Computed values

When monoclinic Au8In2Al [C2/m, monoclinic] is calculated with r2SCAN, the D(EF) is 0.29 per eV per atom. When monoclinic Na2LiCe3S6 [C2/m, monoclinic] is calculated with r2SCAN, the valence-band effective DOS at 300 K is 2.5e+21 per cm³, the energy offset ΔE to the next same-spin valence band is 0.00 eV and the energy distance to the opposite-spin VBM is 2.02 eV.